Computed values

LiZrNO (P-6m2)
functional: WC
direction-averaged hole mass m_h (harmonic mean): 1.253 m_e

MgHg2ZnS4 (R3m)
functional: DFT-PBEsol
direction-averaged hole mass m_h (harmonic mean): 0.210 m_e
polycrystalline shear modulus in the Voigt-Reuss-Hill approximation: 18.48 GPa
Hill-averaged Young's modulus: 50.47 GPa
stiffness matrix element C11: 90.99 GPa
stiffness matrix element C12: 48.47 GPa

ScAsSe3 (P2_1/m)
functional: DFT-PBEsol
direction-averaged hole mass m_h (harmonic mean): 0.507 m_e
polycrystalline shear modulus in the Voigt-Reuss-Hill approximation: 21.33 GPa
Hill-averaged Young's modulus: 53.94 GPa
Poisson's ratio from the Hill-averaged bulk and shear moduli: 0.264
v_L (polycrystal): 3.659 km s⁻¹

GaAl4BAs6 (Cm)
functional: r2SCAN+D3(BJ)
direction-averaged hole mass m_h (harmonic mean): 0.248 m_e

SnZnSeTe (P6_3mc)
functional: MS1
direction-averaged hole mass m_h (harmonic mean): 0.250 m_e

Sc2GaAlN4 (P3m1)
functional: DFT-HSE06
remark: doubtful
direction-averaged hole mass m_h (harmonic mean): 3.552 m_e

Be3MgSeTe3 (R3m)
functional: TM
direction-averaged hole mass m_h (harmonic mean): 0.452 m_e

ScTlGeI6 (P312)
functional: DFT-PBEsol
direction-averaged hole mass m_h (harmonic mean): 3.545 m_e
polycrystalline shear modulus in the Voigt-Reuss-Hill approximation: 6.24 GPa
Hill-averaged Young's modulus: 16.53 GPa
stiffness matrix element C11: 31.24 GPa
stiffness matrix element C12: 16.71 GPa

LiY2C3O9F (P-6m2)
functional: vdW-DF2
direction-averaged hole mass m_h (harmonic mean): 1.826 m_e

Ca2ZnTe2S (Immm)
functional: optB88-vdW
direction-averaged hole mass m_h (harmonic mean): 0.487 m_e

ordered Ga0.5Al0.5N (R3m)
functional: DFT (LDA)
direction-averaged hole mass m_h (harmonic mean): 0.590 m_e

Li2CrOBr5 (Cm)
functional: TM
remark: doubtful
direction-averaged hole mass m_h (harmonic mean): 3.277 m_e

AgGeSeF (P4/nmm)
functional: N12
direction-averaged hole mass m_h (harmonic mean): 0.382 m_e

Li2GeSe2Te (Imm2)
functional: DFT-PBEsol
direction-averaged hole mass m_h (harmonic mean): 0.438 m_e
polycrystalline shear modulus in the Voigt-Reuss-Hill approximation: 7.88 GPa
Hill-averaged Young's modulus: 21.64 GPa
Poisson's ratio from the Hill-averaged bulk and shear moduli: 0.372
v_L (polycrystal): 3.077 km s⁻¹

Ag6TaNbS8 (P-4m2)
functional: r2SCAN+D3(BJ)
direction-averaged hole mass m_h (harmonic mean): 0.751 m_e

Sr2CaBN3 (P4/mmm)
functional: DFT-r2SCAN
remark: doubtful
direction-averaged hole mass m_h (harmonic mean): 0.670 m_e

K2CdBr2Cl2 (C2/m)
functional: DFT-PBEsol
remark: doubtful
direction-averaged hole mass m_h (harmonic mean): 1.321 m_e

La2YCuO6 (P2/m)
functional: DFT-r2SCAN
direction-averaged hole mass m_h (harmonic mean): 2.309 m_e
highest zone-center phonon frequency of the computed cell: 639.8 cm⁻¹

CrAlF6 (R-3)
functional: PBEsol+U
direction-averaged hole mass m_h (harmonic mean): 3.506 m_e
largest single-site spin moment (m_max): 2.850 Bohr magnetons

Cd3Hg2SeTe4 (R3m)
functional: DFT-r2SCAN
remark: doubtful: the gap is so narrow that the bands may be inverted
direction-averaged hole mass m_h (harmonic mean): 0.067 m_e

YCuS2 (P2/m)
functional: WC
direction-averaged hole mass m_h (harmonic mean): 0.502 m_e

CaPbTi2O6 (Pmm2)
functional: DFT-r2SCAN
remark: doubtful
direction-averaged hole mass m_h (harmonic mean): 1.385 m_e

ordered Hf0.25Zr0.75O2 (C222)
functional: r2SCAN+D3(BJ)-ATM
remark: doubtful
direction-averaged hole mass m_h (harmonic mean): 1.164 m_e

Rb2TiBr4I2 (C2/m)
functional: AM05
remark: doubtful
direction-averaged hole mass m_h (harmonic mean): 2.494 m_e